First-principles data

HSE06 gives Ptᵢ in h-BN (space group #194) a nearest-neighbor Pt-N distance (charge state +2) of 2.18 Å, a nearest-neighbor Pt-N distance (charge state +1) of 2.09 Å, a nearest-neighbor Pt-N distance (charge state 0) of 2.07 Å and a nearest-neighbor Pt-B distance (charge state -2) of 2.12 Å.
DD-RSH-CAM gives Pt_Ga in GaN a nearest-neighbor Pt-N distance (charge state +3) of 1.90 Å, an off-center displacement of Pt (charge state +3) of 0.07 Å, a nearest-neighbor Pt-N distance (charge state +2) of 1.95 Å, an off-center displacement of Pt (charge state +2) of 0.08 Å, a nearest-neighbor Pt-N distance (charge state +1) of 2.01 Å and an off-center displacement of Pt (charge state +1) of 0.02 Å.